According to r2SCAN, intermetallic Sc₂RuZn₂ (110) in I4/mmm, no. 139 (9.1 Å film) has a specific surface energy of 1.47 J/m2.
According to r2SCAN, the Ru_Ga defect in alpha-silver gallate (1 in 7) (remark: doubtful: two programs disagree under PBEsol) has a maximum local spin moment of 0.859 μB.
At the r2SCAN level, intermetallic VFePt₂ (100) in Pmmn, no. 59 (4.3 Å film) (remark: doubtful: it includes the strain energy of another functional's geometry) shows a specific surface energy of 1.87 J/m2.
According to DD-r2SCANH, BaCuAsS₄ in I4̄, no. 82 has a calculated max. energy gap near EF of 2.372 eV and a calculated energy gap between occupied and unoccupied states of 2.372 eV.
At the PBEsol level, the neutral Pd_Ni defect in intermetallic MgScPdNi in F4̄3m, no. 216 (32-atom cell) shows a density of states within about 0.4 eV of the Fermi energy of 0.606 states/eV per atom.
According to HSE06, intermetallic Mg₂YAu₂ (100) in I4/mmm, no. 139 (6.1 Å film) (remark: doubtful: it includes the strain energy of another functional's geometry) has a specific surface energy of 0.98 J/m2.
According to AM05, the Re_Fe defect in tetragonal iron disilicide (1 in 8) (remark: doubtful: it includes the strain energy of another functional's geometry) has a substitution energy E_sub of 1.30 eV.
According to PBEsol, the neutral V_Cu defect in CaScCuS₂Te in Cmcm, no. 63 (36-atom cell, from the pure elements) has a formation energy of 0.33 eV.
According to r2SCAN+D3(BJ), the (112̄0) facet of francium yttrium oxide FrYO₂ in P6₃/mmc, no. 194 (3.5 Å film) has a calculated electronic band gap of 2.96 eV.
At the r2SCAN+rVV10 level, the neutral V_Ba defect in barium thallium niobium oxide Ba₂TlNbO₆ in R3̄, no. 148 (40-atom cell) shows a calculated max. energy gap near EF of 2.740 eV and a calculated energy gap between occupied and unoccupied states of 0.000 eV.
According to WC, intermetallic Ru₃Co₂Al₅ in P2/m, no. 10 (remark: doubtful: it includes the strain energy of another functional's geometry) has an enthalpy of formation of -0.62 eV atom⁻¹.
At the r2SCAN level, intermetallic Ru₂Co₅ (0001) in R3̄m, no. 166 (14.2 Å film) shows a specific surface energy of 2.43 J/m2.